GGA-PBEsol gives the (001) surface of Cu2Al3 (Immm) (6.9 Å film) a density of states within about 0.2 eV of the Fermi level of 0.292 states/eV per atom.
SevenNet-l3i5 (machine-learned potential) predicts that Sn3Si2Ge11 (Pm) has a shear modulus (Hill average) of 23.00 GPa, a Young's modulus (Hill average) of 60.98 GPa, a highest zone-centre vibration of the computed cell of 333.9 cm⁻¹, an energy of mixing from Sn5Ge11 and Si5Ge11 in the Pm structure of 17.06 meV/atom, a Poisson's ratio (Hill average) of 0.326 and a Vickers hardness (empirical estimate) of 3.472 GPa.
GGA-PBEsol gives N1 Na1 O3 (C2/c) a lattice constant a of 8.855 Å, a lattice constant b of 5.114 Å and a lattice constant c of 6.224 Å.
GGA-PBEsol gives the (100) surface of WGeSi (C2/m) (8.3 Å film) a work function of 4.52 eV.
GGA-PBE gives Ag1 Co1 (R-3m) a magnetic moment of 0.86 μB per atom.
MACE-MPA-0 (machine-learned potential) gives a neutral C vacancy defect (Vac_C) (site 1 of 4) in C5 Mo4 Ti4 (Cm) (26-atom supercell, referenced to the pure elements) a formation energy of 1.58 eV.
PW91 predicts that In incorporated on the Si sublattice (In_Si) in 3C-SiC (F-43m) (site fraction 1/16) (remark: doubtful) has a net spin moment of the cell of 0.314 μB and a largest spin moment on one atom of 0.031 μB.
HSE06@PBE gives a Hf1 O4 Zr1(110) slab (I4_1/a) (3.5 Å thick) a computed band gap of 5.52 eV.
GGA-PBE gives a body-centered cubic K(111) slab (16.6 Å thick) (remark: doubtful: the k-mesh, or the interpolation on it, may be too coarse) a density of states within about 0.2 eV of the Fermi level of 0.903 states/eV per atom.
GGA-PBE predicts that Be3 Mg1 O4 (Cm) has a lowest optical phonon at the zone centre (negative if imaginary) of 210.9 cm⁻¹ and a mean electronic relative permittivity of 3.094.
HSE06@PBE predicts that Ga incorporated on the Al sublattice (Ga_Al) (site 1 of 5) in Al5 In1 P6 (P1) (site fraction 1/10) has a computed widest gap near the Fermi level of 2.385 eV and a computed gap between filled and empty levels of 2.385 eV.
SevenNet-l3i5 (machine-learned potential) predicts that a neutral W-on-Si antisite defect (W_Si) in C2 Si1 W1 (P6_3mc) (32-atom supercell, referenced to the pure elements) has a formation energy of 1.50 eV.
PET-OMat-S (machine-learned potential) gives a neutral Ga vacancy defect (Vac_Ga) in Be3 Ga1 (P-6m2) (48-atom host supercell, Be-rich regime) a formation energy of -0.47 eV.
GGA-PBE gives a Si2 Ti1 Zr1(100) slab (Pmn2_1) (7.5 Å thick) a surface energy of 1.83 J/m².
MACE-MPA-0 (machine-learned potential) predicts that Bi2 Na1 Sn1 (P4/mmm) has a volume of 29.5 Å³ per atom.
GGA-PBE predicts that the (001) surface of ZrSi2 (Cmcm) (3.7 Å film) has a mean distance to the nearest neighbour of 2.494 Å, a distance between the film's outermost nuclei of 2.110 Å and a shortest distance between two atoms of 2.354 Å.